Formula  Space group  System  Method  Remark  b(¹⁰⁷Ag) (A∥ = a + 2b) [MHz]
cubic diamond (C)  -  Ag on a lattice site, charge +1, spin 1, about C3v symmetry, nucleus: Ag with 12 C at 1.89 to 2.59 Å, part of the defect, 1.89 Å from the atom with the most spin  PBEsol on HSE06 geometries  transition-metal guests' couplings missed their lab check; the orbital term is left out, and may be large  19.6
α-Al₂O₃  R3̄c  Ag substitutional on Al, charge +1, spin 1/2, about C1 symmetry, nucleus: Ag with 6 O at 1.96 to 2.12 Å, part of the defect and with the most spin  HSE  transition-metal guests' couplings missed their lab check; the orbital term is left out, and may be large  -25.0
monoclinic HfO₂  -  Ag interstitial defect, charge 0, spin 1/2, about C1 symmetry, nucleus: Ag with 3 O at 2.13 to 2.32 Å and 4 Hf at 2.57 to 2.83 Å, part of the defect and with the most spin  HSE  transition-metal guests' couplings missed their lab check; this charge is never the stable one  -11.7